When Mo(C6H6)2/MoSi2(110) (tetragonal phase, Mo/Si-terminated) is calculated with rev-vdW-DF2, the longest Mo-C bond length within the adsorbate is 2.29 Å and the longest C-C bond length within the adsorbate is 1.44 Å.